Relaxed structures from a DFT study of an O vacancy near the interface of nitrided SiO2 on Si(110)

They can include metastable forms and reference structures, such as a clean host or a free molecule. Learned potentials proposed many of the starting structures, and made any amorphous part.

A periodic cell (H4N8O67Si155), relaxed in r2SCAN:
234
Lattice="10.8886 0 0 0 11.5491 0 -0.726 -0.4287 31.4864" pbc="T T T"
Si 1.338 7.785 0.509
Si 2.531 5.64 0.658
Si 7.753 1.784 0.839
Si 2.824 9.549 0.842
Si 7.964 5.525 0.924
Si 6.674 7.503 0.911
Si 6.538 11.352 0.889
Si 7.961 9.466 1.003
Si 1.252 11.355 0.965
Si 2.364 1.891 1.061
Si 6.502 3.707 1.126
Si 1.077 3.85 1.07
Si 10.787 7.622 2.586
Si 9.324 1.782 2.683
Si 3.825 5.712 2.719
Si 9.353 5.718 2.808
Si 5.302 7.54 2.836
Si 3.803 1.776 2.935
Si 10.611 3.755 2.923
Si 3.967 9.481 2.868
Si 9.357 9.5 2.882
Si 5.233 11.431 2.853
Si 10.735 11.418 2.866
Si 5.112 3.744 2.957
Si 1.141 7.593 4.641
Si 7.984 1.808 4.666
Si 2.494 5.673 4.679
Si 7.985 5.684 4.747
Si 2.524 9.492 4.736
Si 6.631 11.437 4.749
Si 1.153 3.728 4.787
Si 6.617 3.746 4.764
Si 6.615 7.578 4.781
Si 7.982 9.497 4.793
Si 1.159 11.421 4.812
Si 2.5 1.795 4.861
Si 9.326 1.809 6.636
Si 3.876 5.655 6.623
Si 10.691 7.585 6.621
Si 3.904 1.806 6.742
Si 5.263 3.739 6.694
Si 10.691 3.732 6.704
Si 9.334 5.658 6.682
Si 5.241 7.579 6.686
Si 3.884 9.505 6.672
Si 9.323 9.5 6.722
Si 5.261 11.425 6.689
Si 10.68 11.423 6.716
Si 7.971 1.802 8.583
Si 1.173 3.724 8.616
Si 6.614 3.733 8.618
Si 2.529 5.654 8.568
Si 7.979 5.658 8.619
Si 1.165 7.579 8.566
Si 6.604 7.574 8.616
Si 2.527 9.505 8.602
Si 7.967 9.497 8.647
Si 1.167 11.43 8.632
Si 6.608 11.423 8.636
Si 2.539 1.801 8.664
Si 9.338 1.796 10.518
Si -0.185 3.721 10.535
Si 5.251 3.728 10.537
Si 3.883 5.651 10.506
Si -0.183 7.579 10.523
Si 5.245 7.576 10.537
Si 3.884 9.5 10.537
Si -0.187 -0.125 10.558
Si 5.253 -0.129 10.584
Si 3.895 1.798 10.596
Si 9.343 5.651 10.55
Si 9.336 9.5 10.571
Si 7.971 1.786 12.445
Si 6.62 3.714 12.449
Si 2.53 5.65 12.437
Si 1.172 -0.126 12.489
Si 6.612 -0.129 12.53
Si 2.546 1.784 12.538
Si 1.174 3.711 12.459
Si 7.973 5.653 12.48
Si 1.169 7.579 12.466
Si 6.614 7.581 12.458
Si 2.54 9.505 12.474
Si 7.982 9.501 12.51
Si -0.244 3.696 14.332
Si 3.935 5.644 14.331
Si -0.191 -0.125 14.41
Si 9.299 1.764 14.386
Si 5.243 3.693 14.352
Si 9.331 5.646 14.417
Si -0.193 7.58 14.407
Si 5.273 7.594 14.386
Si 3.927 9.529 14.39
Si 9.344 9.511 14.445
Si 5.311 -0.132 14.529
Si 3.896 1.763 14.499
Si 1.143 3.703 16.195
Si 2.509 5.606 16.178
Si 1.293 7.596 16.239
Si 7.963 1.771 16.34
Si 6.593 3.674 16.253
Si 7.923 5.623 16.325
Si 6.701 7.619 16.268
Si 2.564 9.561 16.293
Si 1.1 -0.14 16.383
Si 2.469 1.788 16.414
Si 8.089 9.512 16.45
Si 6.618 -0.177 16.565
Si 3.93 5.629 17.999
Si 5.23 7.553 18.044
Si 5.229 3.706 18.145
Si -0.148 3.759 18.115
Si 9.433 5.685 18.102
Si 9.341 1.858 18.24
Si 0.01 7.482 18.157
Si 3.808 9.375 18.285
Si -0.23 -0.078 18.379
Si 3.787 1.768 18.388
Si 9.503 9.365 18.398
Si 5.11 -0.123 18.509
O 0.959 3.938 19.342
H 8.465 1.938 19.445
O 6.31 4.024 19.378
O 3.201 5.816 19.467
O 5.935 7.457 19.525
O 2.753 8.877 19.468
O 0.761 0.232 19.664
O 9.044 5.928 19.715
O 8.61 8.979 19.737
N 0.647 7.067 19.776
O 5.611 0.307 20.087
N 3.202 1.422 20.054
Si 1.833 8.059 20.545
Si 1.68 1.046 20.714
Si 10.271 6.321 20.744
Si 1.04 3.896 20.968
Si 5.989 4.06 20.974
Si 4.64 1.243 21.088
Si 3.426 5.679 21.069
Si 5.888 7.158 21.107
O 4.984 2.835 21.239
O 0.884 2.328 21.348
Si 8.546 8.455 21.277
N 5.167 5.565 21.388
O 1.081 9.251 21.363
O 2.501 4.413 21.49
N -0.244 4.865 21.607
O 7.396 7.363 21.581
O 7.359 3.631 21.742
N 2.781 7.156 21.722
O 9.827 7.554 21.708
O 5.085 8.323 21.912
O 2.034 0.106 21.98
O 8.372 9.8 22.127
O 8.264 0.949 22.285
Si 1.631 10.205 22.538
Si 7.803 2.448 22.789
Si 3.748 8.127 22.809
Si 7.987 11.057 23.039
O 2.982 9.519 23.117
Si 9.991 4.51 23.177
Si 5.395 0.786 23.415
O 9.165 3.106 23.407
O 6.402 11.039 23.416
O 8.97 5.673 23.643
O 0.487 10.406 23.625
O 6.439 2.08 23.663
O 0.465 4.499 24.067
O 4.187 7.569 24.265
O 8.891 10.897 24.375
O 6.725 6.867 24.477
O 4.315 0.603 24.65
Si 8.126 6.174 24.935
Si -0.478 10.648 24.875
Si 5.323 7 25.272
Si 0.903 5.246 25.424
O 0.742 6.879 25.365
O -0.03 0.438 25.674
O 4.836 5.541 25.701
O 8.994 7.314 25.676
O 2.379 4.724 25.834
H 7.829 5.046 25.827
O -0.31 9.351 25.841
Si 4.104 -0.083 26.122
Si -0.422 7.759 26.137
O 4.999 10.14 26.189
O -0.251 4.811 26.479
Si 3.817 4.726 26.614
O 2.599 11.009 26.591
O 5.554 7.769 26.689
O 4.606 3.322 26.798
Si -0.448 0.831 27.188
O 4.658 0.851 27.309
O 8.96 0.194 27.385
Si 5.621 9.23 27.366
O -0.451 2.411 27.453
O 7.143 9.721 27.601
O -0.292 7.48 27.726
Si -0.186 3.955 27.83
Si 4.795 2.279 28.021
O 3.584 5.345 28.097
Si 1.905 10.736 28.052
O 0.633 0.163 28.199
Si 8.206 10.679 28.338
O 1.491 9.2 28.358
O 1.278 4.166 28.456
O 4.8 9.272 28.792
O 6.147 2.206 28.908
O 9.627 4.56 28.874
Si 0.691 7.897 28.936
O 3.611 2.673 29.036
O 9.344 9.739 28.993
Si 2.316 5.227 29.109
O 1.747 6.721 29.225
O 2.967 11.084 29.247
O 7.449 -0.018 29.482
O 8.537 2.428 29.72
Si 7.224 1.525 29.939
Si 3.986 10.041 29.986
Si 9.116 3.843 30.228
H 2.686 0.979 30.489
N -0.104 8.044 30.473
Si 9.67 9.356 30.526
Si 3.433 3.091 30.59
N 2.644 4.64 30.688
O 4.964 10.901 30.942
O 8.079 4.816 30.999
O 3.101 9.097 30.98
N 2.635 1.724 31.178
O 4.888 3.346 31.233
O -0.537 3.458 31.174
H 5.064 7.109 31.195
O 8.281 8.945 31.22
O -0.568 10.677 31.224

A periodic cell (H4N8O67Si155, charge +1, net moment 1 μB), relaxed in r2SCAN:
234
Lattice="10.8886 0 0 0 11.5491 0 -0.726 -0.4287 31.4864" pbc="T T T"
Si 1.304 7.786 0.506
Si 2.527 5.671 0.682
Si 7.748 1.785 0.873
Si 7.957 5.529 0.928
Si 6.659 7.501 0.912
Si 2.786 9.543 0.877
Si 6.533 11.352 0.918
Si 7.949 9.46 1.008
Si 1.231 11.361 0.963
Si 2.333 1.904 1.067
Si 1.075 3.883 1.086
Si 6.503 3.714 1.168
Si 10.768 7.622 2.586
Si 9.313 1.786 2.701
Si 3.823 5.721 2.73
Si 9.339 5.723 2.811
Si 5.292 7.546 2.839
Si 3.781 1.777 2.933
Si 10.593 3.761 2.924
Si 3.945 9.477 2.888
Si 9.343 9.499 2.884
Si 5.207 11.43 2.861
Si 10.716 11.418 2.864
Si 5.095 3.743 2.981
Si 1.125 7.59 4.637
Si 7.962 1.807 4.671
Si 2.478 5.673 4.677
Si 7.963 5.684 4.742
Si 2.501 9.49 4.745
Si 6.612 11.435 4.747
Si 1.138 3.728 4.78
Si 6.599 3.745 4.781
Si 6.6 7.58 4.78
Si 7.963 9.497 4.788
Si 1.141 11.419 4.806
Si 2.478 1.793 4.853
Si 9.305 1.806 6.631
Si 3.858 5.652 6.618
Si 10.668 7.58 6.61
Si 3.886 1.803 6.722
Si 5.241 3.736 6.702
Si 10.667 3.73 6.688
Si 9.313 5.655 6.672
Si 5.219 7.575 6.677
Si 3.865 9.5 6.67
Si 9.304 9.496 6.712
Si 5.239 11.42 6.678
Si 10.655 11.42 6.703
Si 2.511 1.796 8.625
Si 7.947 1.796 8.573
Si 1.149 3.719 8.593
Si 6.595 3.728 8.622
Si 2.503 5.646 8.554
Si 7.955 5.653 8.604
Si 1.143 7.571 8.553
Si 6.581 7.567 8.602
Si 2.499 9.499 8.588
Si 7.945 9.488 8.631
Si 1.143 11.424 8.61
Si 6.59 11.415 8.615
Si -0.216 -0.135 10.529
Si 5.224 -0.14 10.547
Si 3.873 1.789 10.538
Si 9.315 1.79 10.501
Si -0.212 3.716 10.505
Si 5.225 3.721 10.538
Si 3.855 5.64 10.489
Si 9.317 5.645 10.531
Si -0.206 7.567 10.507
Si 5.209 7.565 10.511
Si 3.856 9.491 10.514
Si 9.315 9.487 10.55
Si 1.147 -0.141 12.45
Si 7.941 1.775 12.42
Si 1.147 3.706 12.422
Si 2.51 5.638 12.422
Si 1.147 7.566 12.448
Si 6.572 7.566 12.425
Si 2.514 9.491 12.449
Si 6.591 -0.144 12.479
Si 2.516 1.778 12.452
Si 6.594 3.705 12.456
Si 7.936 5.65 12.451
Si 7.942 9.474 12.473
Si -0.257 -0.174 14.338
Si -0.302 3.7 14.273
Si 3.917 5.633 14.318
Si 3.879 1.75 14.38
Si 9.273 1.747 14.353
Si 5.234 3.689 14.386
Si 9.291 5.648 14.38
Si -0.216 7.566 14.387
Si 5.252 7.583 14.366
Si 3.905 9.513 14.358
Si 9.289 9.473 14.409
Si 5.286 -0.147 14.458
Si 2.279 1.73 16.114
Si 1.07 3.712 16.128
Si 2.482 5.58 16.155
Si 1.273 7.579 16.225
Si 7.964 1.754 16.323
Si 6.636 3.682 16.299
Si 7.935 5.649 16.326
Si 6.677 7.617 16.252
Si 2.559 9.525 16.269
Si 1.012 11.32 16.298
Si 8.07 9.505 16.442
Si 6.598 -0.184 16.478
Si 3.613 1.689 17.95
Si 5.041 3.568 17.991
Si 3.893 5.601 17.991
Si 5.232 7.49 18.043
Si -0.168 3.765 18.081
Si 9.465 5.719 18.09
Si 9.338 1.852 18.227
Si 0.03 7.522 18.173
Si -0.232 -0.085 18.34
Si 5.028 -0.144 18.322
Si 3.799 9.322 18.277
Si 9.474 9.367 18.414
O 0.933 3.974 19.308
H 8.454 1.942 19.428
O 0.866 0.227 19.542
O 3.204 5.817 19.468
O 5.946 7.247 19.507
O 2.765 8.908 19.499
N 3.129 1.768 19.683
O 5.548 3.208 19.683
O 9.088 5.931 19.712
N 0.664 7.135 19.804
O 8.591 8.971 19.762
O 5.513 0.473 19.867
Si 4.685 1.783 20.354
Si 1.779 1.107 20.538
Si 1.847 8.112 20.597
Si 10.298 6.353 20.754
Si 1.036 3.886 20.927
Si 3.381 5.678 21.07
Si 5.939 6.996 21.096
O 0.928 2.298 21.268
Si 5.746 3.827 21.319
Si 8.503 8.41 21.294
N 5.124 5.425 21.415
O 2.504 4.382 21.462
O 7.451 7.196 21.54
O 1.166 9.318 21.46
N -0.197 4.896 21.597
O 2.392 0.129 21.672
N 2.806 7.164 21.738
O 9.837 7.584 21.727
O 4.857 2.504 21.806
O 7.248 3.501 21.787
O 5.176 8.179 21.888
O 8.136 9.717 22.149
O 8.235 0.898 22.273
Si 1.916 10.348 22.467
Si 7.915 2.399 22.843
Si 3.846 8.102 22.81
O 3.222 9.573 23.022
Si 8.089 11.016 23.088
O 9.33 3.066 23.245
Si 10.073 4.519 23.171
O 8.978 5.593 23.67
O 0.948 10.786 23.651
O 6.661 11.129 23.857
O 6.802 2.202 24.027
O 0.54 4.5 24.056
O 9.265 10.832 24.166
O 4.251 7.535 24.268
O 6.786 6.862 24.535
Si 6.187 0.856 24.779
Si -0.155 10.725 24.815
O 4.541 0.742 25.001
Si 8.23 6.241 24.966
Si 5.367 6.967 25.316
Si 0.989 5.2 25.439
O 0.895 6.834 25.369
O 9.164 7.452 25.485
O 0.042 0.482 25.743
O 4.883 5.497 25.726
O 0.03 9.358 25.673
O 2.445 4.622 25.839
H 8.004 5.22 25.993
Si -0.254 7.803 26.045
O 4.871 10.1 26.337
Si 4.105 -0.042 26.378
O -0.198 4.799 26.468
Si 3.87 4.667 26.644
O 5.56 7.742 26.732
O 2.557 11.143 26.726
O 4.67 3.264 26.859
Si -0.47 0.835 27.235
O 8.942 0.163 27.352
O -0.498 2.417 27.473
Si 5.582 9.186 27.455
O 4.698 0.786 27.628
O -0.267 7.545 27.645
O 7.096 9.723 27.64
Si -0.191 3.956 27.836
O 3.587 5.321 28.102
Si 4.848 2.296 28.154
Si 1.854 10.775 28.164
O 0.562 0.176 28.306
Si 8.18 10.684 28.344
O 1.475 9.224 28.395
O 1.27 4.147 28.478
O 9.603 4.576 28.853
Si 0.672 7.899 28.916
O 4.774 9.217 28.882
O 6.208 2.312 29.021
O 9.317 9.735 28.99
O 3.63 2.737 29.096
Si 2.309 5.223 29.111
O 1.726 6.715 29.173
O 2.922 11.07 29.359
O 7.451 0.015 29.484
O 8.619 2.408 29.789
Si 7.277 1.544 29.998
Si 3.964 10.019 30.057
Si 9.128 3.874 30.233
H 2.716 1.004 30.526
N -0.133 8.024 30.452
Si 9.65 9.346 30.52
Si 3.418 3.134 30.646
N 2.628 4.679 30.707
O 8.053 4.814 30.992
O 3.095 9.064 31.045
O 4.952 10.901 30.978
N 2.616 1.757 31.2
O -0.498 3.578 31.171
H 5.052 7.102 31.195
O 8.261 8.942 31.219
O -0.579 10.662 31.218
O 4.863 3.387 31.3

A periodic cell (H4N8O67Si155), relaxed in r2SCAN:
234
Lattice="10.8886 0 0 0 11.5491 0 -0.726 -0.4287 31.4864" pbc="T T T"
Si 1.303 7.783 0.503
Si 2.526 5.668 0.675
Si 7.748 1.778 0.863
Si 7.961 5.524 0.93
Si 6.66 7.495 0.916
Si 2.787 9.537 0.879
Si 6.53 11.347 0.915
Si 7.947 9.456 1.011
Si 1.233 11.357 0.958
Si 2.34 1.9 1.056
Si 1.076 3.877 1.08
Si 6.507 3.708 1.17
Si 10.769 7.621 2.586
Si 9.31 1.782 2.696
Si 3.821 5.715 2.728
Si 9.344 5.72 2.812
Si 5.29 7.542 2.84
Si 3.781 1.773 2.93
Si 10.595 3.755 2.921
Si 3.943 9.474 2.891
Si 9.344 9.498 2.885
Si 5.207 11.426 2.861
Si 10.718 11.418 2.862
Si 5.095 3.739 2.98
Si 1.125 7.587 4.638
Si 7.964 1.805 4.67
Si 2.478 5.67 4.677
Si 7.964 5.681 4.741
Si 2.501 9.487 4.748
Si 6.612 11.434 4.747
Si 1.138 3.725 4.779
Si 6.599 3.743 4.78
Si 6.601 7.577 4.779
Si 7.963 9.495 4.789
Si 1.141 11.417 4.806
Si 2.479 1.791 4.852
Si 9.305 1.804 6.631
Si 3.858 5.65 6.618
Si 10.669 7.578 6.611
Si 3.886 1.801 6.722
Si 5.242 3.735 6.701
Si 10.668 3.728 6.688
Si 9.312 5.653 6.672
Si 5.22 7.574 6.678
Si 3.865 9.499 6.672
Si 9.304 9.494 6.713
Si 5.241 11.419 6.679
Si 10.655 11.418 6.704
Si 2.511 1.795 8.625
Si 7.948 1.795 8.574
Si 1.148 3.719 8.594
Si 6.594 3.727 8.623
Si 2.504 5.645 8.556
Si 7.955 5.652 8.605
Si 1.142 7.57 8.554
Si 6.581 7.566 8.604
Si 2.5 9.498 8.591
Si 7.946 9.488 8.632
Si 1.143 11.423 8.611
Si 6.59 11.415 8.616
Si -0.215 -0.135 10.531
Si 5.225 -0.14 10.546
Si 3.873 1.789 10.539
Si 9.315 1.79 10.504
Si -0.211 3.716 10.508
Si 5.225 3.721 10.538
Si 3.855 5.64 10.491
Si 9.317 5.644 10.533
Si -0.205 7.568 10.509
Si 5.21 7.565 10.513
Si 3.857 9.491 10.516
Si 9.315 9.487 10.551
Si 7.941 1.777 12.423
Si 1.148 3.707 12.425
Si 2.512 5.639 12.425
Si 6.572 7.567 12.428
Si 1.148 -0.139 12.453
Si 6.589 -0.141 12.481
Si 2.518 1.779 12.457
Si 6.592 3.706 12.456
Si 7.936 5.651 12.451
Si 1.147 7.567 12.452
Si 2.516 9.492 12.453
Si 7.941 9.476 12.474
Si -0.257 -0.171 14.34
Si -0.302 3.703 14.274
Si 3.919 5.634 14.321
Si 3.88 1.752 14.384
Si 9.273 1.751 14.356
Si 5.237 3.689 14.387
Si 9.291 5.652 14.38
Si -0.218 7.569 14.389
Si 5.253 7.585 14.369
Si 3.906 9.517 14.362
Si 9.286 9.476 14.411
Si 5.29 -0.144 14.463
Si 2.28 1.733 16.118
Si 1.072 3.716 16.128
Si 2.483 5.583 16.159
Si 1.275 7.582 16.225
Si 7.965 1.759 16.329
Si 6.635 3.687 16.303
Si 7.937 5.653 16.327
Si 6.68 7.622 16.254
Si 2.559 9.53 16.272
Si 1.011 11.324 16.3
Si 8.071 9.512 16.445
Si 6.598 -0.179 16.483
Si 3.613 1.693 17.954
Si 5.043 3.57 17.995
Si 3.897 5.604 17.992
Si 5.235 7.494 18.043
Si -0.166 3.775 18.082
Si 9.47 5.731 18.09
Si 9.339 1.862 18.232
Si 0.035 7.534 18.176
Si -0.233 -0.076 18.343
Si 5.031 -0.137 18.325
Si 3.804 9.329 18.277
Si 9.474 9.376 18.418
O 0.938 3.989 19.302
H 8.458 1.952 19.433
O 0.867 0.235 19.54
O 3.208 5.827 19.466
O 5.95 7.251 19.504
O 2.771 8.917 19.498
N 3.13 1.771 19.684
O 5.545 3.209 19.677
O 9.094 5.947 19.708
N 0.668 7.151 19.805
O 8.592 8.978 19.76
O 5.51 0.477 19.869
Si 4.685 1.789 20.364
Si 1.778 1.118 20.541
Si 1.854 8.124 20.602
Si 10.299 6.372 20.757
Si 1.037 3.902 20.924
Si 3.39 5.686 21.069
Si 5.949 6.996 21.095
O 0.926 2.313 21.259
Si 5.76 3.83 21.322
Si 8.498 8.431 21.302
N 5.13 5.429 21.41
O 2.506 4.392 21.457
O 7.462 7.196 21.532
O 1.176 9.33 21.465
N -0.192 4.915 21.593
O 2.384 0.143 21.676
O 7.268 3.507 21.748
N 2.816 7.172 21.736
O 9.839 7.606 21.725
O 4.85 2.524 21.805
O 5.189 8.179 21.885
O 8.109 9.731 22.142
O 8.26 0.904 22.261
Si 1.929 10.357 22.477
Si 7.904 2.397 22.843
Si 3.861 8.111 22.808
O 3.243 9.582 23.007
Si 8.063 11.036 23.099
O 9.334 3.074 23.219
Si 10.066 4.521 23.161
O 8.981 5.606 23.662
O 0.979 10.776 23.677
O 6.667 11.171 23.878
O 6.79 2.234 23.994
O 0.535 4.506 24.048
O 9.287 10.807 24.126
O 4.254 7.541 24.268
O 6.781 6.856 24.534
Si -0.158 10.72 24.811
O 4.554 0.737 25.006
Si 6.298 0.89 24.958
Si 8.225 6.234 24.961
Si 5.364 6.965 25.317
Si 0.98 5.197 25.434
O 0.885 6.832 25.374
O 9.154 7.444 25.497
O 0.033 0.479 25.74
O 4.869 5.496 25.716
O 0.02 9.355 25.682
O 2.433 4.619 25.838
H 8.002 5.204 25.98
Si -0.264 7.802 26.048
Si 4.11 -0.04 26.352
O 4.84 10.074 26.364
O -0.204 4.788 26.465
Si 3.862 4.661 26.636
O 5.561 7.725 26.74
O 2.552 11.12 26.712
O 4.657 3.261 26.856
Si -0.465 0.822 27.236
O 8.959 0.145 27.373
O -0.493 2.406 27.485
Si 5.573 9.174 27.46
O -0.274 7.534 27.649
O 4.621 0.765 27.667
O 7.092 9.693 27.658
Si -0.194 3.946 27.832
Si 4.837 2.276 28.134
O 3.578 5.328 28.092
Si 1.863 10.765 28.147
O 0.572 0.168 28.305
Si 8.172 10.672 28.337
O 1.473 9.213 28.394
O 1.264 4.145 28.482
O 9.6 4.568 28.852
Si 0.67 7.895 28.913
O 4.779 9.191 28.903
O 6.193 2.296 29.018
O 9.306 9.72 28.995
O 3.639 2.76 29.094
Si 2.307 5.22 29.105
O 1.719 6.71 29.186
O 2.908 11.047 29.372
O 7.449 -0.001 29.49
O 8.607 2.402 29.79
Si 7.267 1.532 29.98
Si 3.962 10.006 30.056
Si 9.123 3.865 30.228
H 2.723 1.006 30.515
N -0.133 8.02 30.456
Si 9.647 9.34 30.52
Si 3.426 3.138 30.641
N 2.628 4.68 30.706
O 8.055 4.811 30.995
O 4.943 10.894 30.984
O 3.104 9.049 31.059
N 2.63 1.755 31.197
O -0.505 3.567 31.171
H 5.055 7.093 31.198
O 8.266 8.929 31.232
O -0.585 10.656 31.224
O 4.864 3.4 31.308

A periodic cell (H4N8O67Si155, charge +2), relaxed in HSE06:
234
Lattice="10.8886 0 0 0 11.5491 0 -0.726 -0.4287 31.4864" pbc="T T T"
Si 1.313 7.799 0.54
Si 2.527 5.683 0.711
Si 7.74 1.79 0.895
Si 7.961 5.535 0.945
Si 6.674 7.511 0.935
Si 2.798 9.556 0.896
Si 6.539 11.35 0.944
Si 7.962 9.467 1.041
Si 1.246 11.374 1.002
Si 2.341 1.919 1.089
Si 1.077 3.894 1.108
Si 6.501 3.724 1.187
Si 10.774 7.628 2.608
Si 9.315 1.791 2.716
Si 3.83 5.729 2.748
Si 9.343 5.73 2.826
Si 3.79 1.787 2.949
Si 10.592 3.767 2.942
Si 5.302 7.551 2.856
Si 3.958 9.481 2.904
Si 9.355 9.505 2.91
Si 5.209 11.438 2.88
Si 10.72 11.427 2.89
Si 5.099 3.752 3.003
Si 7.964 1.811 4.683
Si 2.481 5.676 4.69
Si 1.131 7.592 4.652
Si 1.142 3.732 4.792
Si 6.606 3.75 4.796
Si 7.967 5.688 4.755
Si 6.606 7.582 4.796
Si 2.504 9.493 4.753
Si 7.965 9.5 4.804
Si 1.148 11.424 4.824
Si 6.618 11.439 4.76
Si 2.482 1.798 4.864
Si 9.309 1.807 6.638
Si 3.862 5.652 6.625
Si 10.67 7.581 6.618
Si 3.891 1.804 6.729
Si 5.243 3.737 6.711
Si 10.668 3.73 6.696
Si 9.318 5.655 6.68
Si 5.219 7.575 6.686
Si 3.868 9.501 6.676
Si 9.308 9.496 6.722
Si 5.24 11.421 6.684
Si 10.656 11.421 6.714
Si 2.51 1.794 8.627
Si 7.947 1.794 8.574
Si 1.151 3.717 8.596
Si 6.597 3.726 8.627
Si 2.503 5.643 8.556
Si 7.954 5.65 8.607
Si 1.145 7.568 8.555
Si 6.583 7.564 8.606
Si 2.498 9.496 8.589
Si 7.944 9.486 8.634
Si 1.146 11.421 8.616
Si 6.592 11.413 8.617
Si -0.217 -0.14 10.529
Si 3.873 1.784 10.536
Si 9.316 1.785 10.497
Si -0.213 3.711 10.504
Si 5.222 3.715 10.537
Si 3.855 5.634 10.486
Si 9.318 5.639 10.529
Si -0.208 7.562 10.503
Si 5.207 7.559 10.509
Si 3.856 9.485 10.511
Si 9.316 9.482 10.548
Si 5.221 11.404 10.543
Si 1.147 -0.149 12.445
Si 2.512 1.77 12.446
Si 7.938 1.767 12.41
Si 1.146 3.698 12.418
Si 2.506 5.63 12.414
Si 7.932 5.642 12.444
Si 1.144 7.557 12.44
Si 6.572 7.558 12.419
Si 2.509 9.482 12.44
Si 6.59 -0.151 12.47
Si 6.593 3.697 12.451
Si 7.937 9.466 12.463
Si -0.262 -0.183 14.328
Si 9.27 1.737 14.339
Si -0.306 3.689 14.263
Si 3.915 5.624 14.306
Si 3.902 9.501 14.342
Si 5.281 -0.159 14.442
Si 3.879 1.739 14.368
Si 5.228 3.679 14.375
Si 9.287 5.636 14.369
Si -0.225 7.555 14.372
Si 5.249 7.572 14.355
Si 9.284 9.463 14.394
Si 2.277 1.719 16.096
Si 1.069 3.701 16.116
Si 2.473 5.571 16.135
Si 1.264 7.569 16.204
Si 6.673 7.603 16.239
Si 2.55 9.514 16.247
Si 7.957 1.738 16.302
Si 6.631 3.666 16.285
Si 7.927 5.634 16.309
Si 1.012 11.311 16.283
Si 8.062 9.493 16.421
Si 6.592 -0.197 16.455
Si 3.602 1.665 17.942
Si 5.022 3.552 17.964
Si 3.879 5.59 17.971
Si 5.221 7.474 18.021
Si -0.175 3.75 18.061
Si 9.457 5.702 18.069
Si 0.016 7.506 18.147
Si 9.334 1.837 18.196
Si 3.788 9.305 18.246
Si 5.024 -0.164 18.295
Si -0.232 -0.094 18.318
Si 9.47 9.361 18.38
O 0.902 3.956 19.312
H 8.463 1.923 19.407
O 0.838 0.226 19.546
O 3.2 5.796 19.456
O 5.906 7.235 19.502
O 2.764 8.89 19.478
N 3.119 1.739 19.686
O 5.52 3.196 19.696
O 9.085 5.906 19.696
O 8.582 8.98 19.736
N 0.655 7.115 19.778
O 5.514 0.45 19.852
Si 4.683 1.757 20.319
Si 1.759 1.096 20.536
Si 1.84 8.092 20.559
Si 10.293 6.338 20.725
Si 1.024 3.876 20.921
Si 3.365 5.667 21.052
Si 5.912 6.995 21.083
Si 8.499 8.396 21.246
O 0.923 2.291 21.276
Si 5.718 3.813 21.303
N 5.107 5.409 21.415
O 1.146 9.292 21.422
O 2.493 4.371 21.455
O 7.423 7.217 21.523
N -0.203 4.892 21.601
O 2.346 0.119 21.69
N 2.791 7.152 21.719
O 9.819 7.568 21.693
O 4.893 2.43 21.809
O 7.219 3.502 21.81
O 5.151 8.173 21.886
O 8.166 9.721 22.119
O 8.209 0.915 22.285
Si 1.859 10.319 22.442
Si 7.94 2.431 22.818
Si 3.813 8.095 22.792
O 3.175 9.564 23.014
Si 8.113 11.005 23.043
Si 10.077 4.552 23.178
O 9.316 3.088 23.277
O 0.847 10.734 23.604
O 8.963 5.602 23.674
O 6.587 11.108 23.737
O 6.773 2.176 24.03
O 0.529 4.522 24.073
Si 5.895 0.876 24.247
O 9.18 10.862 24.212
O 4.236 7.56 24.257
O 6.77 6.867 24.543
Si -0.203 10.709 24.815
O 4.519 0.784 24.99
Si 8.207 6.231 24.976
Si 5.347 6.996 25.308
O 0.871 6.839 25.403
Si 0.974 5.208 25.466
O 9.137 7.426 25.526
O 0.038 0.467 25.725
O 4.849 5.541 25.736
O -0.029 9.347 25.662
O 2.434 4.634 25.852
H 7.969 5.185 25.975
Si -0.285 7.796 26.077
O 5.007 10.196 26.317
Si 4.131 -0.034 26.43
O -0.209 4.789 26.485
Si 3.85 4.712 26.668
O 5.539 7.798 26.705
O 2.607 11.112 26.737
O 4.684 3.327 26.878
Si -0.457 0.83 27.226
O 8.957 0.153 27.346
O -0.488 2.409 27.462
Si 5.623 9.215 27.462
O 4.748 0.878 27.572
O -0.287 7.578 27.675
O 7.141 9.709 27.669
Si -0.192 3.946 27.855
O 3.563 5.352 28.122
Si 4.866 2.37 28.18
Si 1.872 10.765 28.182
O 0.594 0.18 28.274
O 1.482 9.224 28.409
Si 8.207 10.695 28.376
O 1.269 4.145 28.486
O 9.6 4.56 28.864
Si 0.659 7.912 28.949
O 4.773 9.26 28.853
O 6.224 2.347 29.033
O 9.345 9.772 29.034
O 3.636 2.76 29.112
Si 2.29 5.228 29.139
O 1.693 6.713 29.185
O 2.953 11.086 29.35
O 7.446 0.05 29.464
O 8.626 2.415 29.821
Si 7.28 1.564 30.026
Si 3.977 10.027 30.071
Si 9.133 3.882 30.261
H 2.703 1.02 30.534
N -0.127 8.042 30.485
Si 9.664 9.368 30.567
Si 3.411 3.149 30.671
N 2.62 4.691 30.726
O 8.057 4.822 31.008
O 3.089 9.085 31.042
O 4.978 10.882 30.988
N 2.603 1.772 31.206
O -0.49 3.596 31.19
H 5.073 7.125 31.214
O 8.269 8.971 31.245
O 4.854 3.392 31.322
O -0.558 10.678 31.253
